nitrogen incorporated in place of oxygen in an amorphous In-Zn-O network (In-to-Zn ratio of 1 to 2), oxygen position formerly bound to zinc (1.88 Å) and indium (2.03, 2.05 Å), electron chemical potential at the CBM, atomic references ½N2 and ½O2 | hybrid DFT (HSE06) (remark: a learned potential made the glass; not checked against measurements, and a related check on crystals missed; a single hole may be bound too weakly; one site in one model) | E_form, charge state 0: 4.58 eV
CCHC adsorbed on Rh(111) precovered with 4.0 I per nm², 1.01 nm² cell | rev-vdW-DF2 | shortest adsorbate-to-substrate C–Rh bond distance: 1.94 Å | largest C-C bond length inside the adsorbate: 1.46 Å | r(C–H) within the adsorbate: 1.10 Å
magnesium oxide (MgO) (Fm-3m), P_O | hybrid DFT (HSE06) | closest phosphorus–oxygen distance, charge state +5: 1.58 Å | P off-site displacement, q = +5: 1.64 Å | closest phosphorus–oxygen distance, charge state +3: 1.68 Å | P off-site displacement, q = +3: 1.53 Å | closest phosphorus–magnesium distance, charge state +1: 2.34 Å | P off-site displacement, q = +1: 0.00 Å
lone cobalt adatom on suspended monolayer 1H-WSe2 with a tungsten monovacancy | RPBE on r²SCAN+rVV10 geometries (remark: the same calculation in r2SCAN+rVV10 missed its lab check) | binding energy at the most stable site, relative to the free atom (positive = bound): 6.53 eV | energy of the lowest-energy site referenced to the adatom on the pristine sheet: -5.23 eV
adsorbed MoCl5 on Si-terminated Mo5Si3(110) | rev-vdW-DF2 (remark: this method missed its lab check on binding energies) | harmonic Gibbs free energy of adsorption at 10 Pa and 200 °C: -2.37 eV | harmonic Gibbs free energy of adsorption at 10 Pa and 300 °C: -2.06 eV | harmonic Gibbs free energy of adsorption at 10 Pa and 400 °C: -1.75 eV
adsorbed F atom on suspended monolayer SnS with the puckered, black-phosphorus-like structure | dielectric-dependent range-separated hybrid r²SCAN (remark: such values missed their lab check) | (1-/1+) transition level above the valence band: 1.32 eV | (1-/1+) transition level below the conduction band: 1.76 eV | ε(+1/-1) vs. vacuum: -4.35 eV
O atom loss from gaseous NO2 to form NO | r²SCAN-D4//ωB97X-D3(BJ) (remark: not checked against measurements) | D_0: 3.61 eV
alpha-Si3N4 (P31c), As on Si's site, on the 6c site with 4 N neighbours at a mean 1.74 Å, with the pure elements as reservoirs | hybrid DFT (HSE06) (remark: not checked against measurements) | formation energy for EF in the middle of the band gap: 5.42 eV | defect charge state q (EF at midgap): 1 e | formation energy E_f of the defect with charge +1 for a Fermi level at the top of the valence band: 2.36 eV | formation energy E_f of the defect with charge -1 for a Fermi level at the top of the valence band: 9.24 eV | formation energy E_f of the defect with charge -3 for a Fermi level at the top of the valence band: 19.53 eV